Computed values

Q: What does r2SCAN meta-GGA give for Co2NiPtN in P4/mmm?
A: The density is 11.7 g/cm³.

Q: What does r2SCAN meta-GGA give for Ba$_{2}$CaO$_{6}$W in R$\bar{3}$?
A: The density is 6.66 g/cm³.

Q: What does r2SCAN meta-GGA give for La$_{5}$Mg$_{2}$Sc in I4/mmm?
A: The density is 4.99 g/cm³.

Task: estimate the r2SCAN+rVV10 result for C$_{5}$H$_{9}$GdN$_{2}$O$_{8}$ in C222$_{1}$.
Answer: density 2.43 g/cm³

Q: What does r2SCAN meta-GGA give for Ca4AlSn8 in Pmm2?
A: The density is 5.21 g/cm³.

Q: What does r2SCAN meta-GGA give for SrGa2Sn4 in Cmmm (remark: elastically unstable)?
A: The density is 6.06 g/cm³.

Task: estimate the r2SCAN meta-GGA result for Ga$_{2}$MoZr$_{2}$ in P4/mbm.
Answer: density 7.67 g/cm³

Task: estimate the r2SCAN meta-GGA result for F$_{11}$GaNb$_{2}$ in Ibam.
Answer: density 3.30 g/cm³